Calculated properties

SnSiGe2 (P3m1), at 4.5 GPa by r²SCAN → density of states N(E) averaged over approximately E_F ± 0.2 eV 0.063 states/eV per atom
Rb4SeTe (R-3m), -3.6% biaxial strain in the (11-20) plane by PET-OMat-S+D3(BJ) (machine-learned potential) → cell volume per atom 45 Å³/atom